Q: What does r2SCAN+rVV10 give for Rb2FeCrSe4 (Fddd)?
A: The average QTAIM charge of Rb is 0.82 e, the average QTAIM charge of Fe is 0.91 e, the average QTAIM charge of Cr is 1.14 e and the average QTAIM charge of Se is -0.92 e.

Task: estimate the r2SCAN meta-GGA result for Y2ScN3 (P-3m1).
Answer: Pugh ratio (K/G) 1.35, longitudinal sound velocity 8.15 km/s, shear sound velocity 4.98 km/s, average sound velocity 5.50 km/s, T_Debye 687 K and minimal lattice thermal conductivity (k_min) 1.8 W m⁻¹ K⁻¹